Simulation summary

Sm2Cr2C3 [C2/m, no. 12]
functional: r2SCAN
largest spin moment within a sphere without 4f moments: 0.79 μB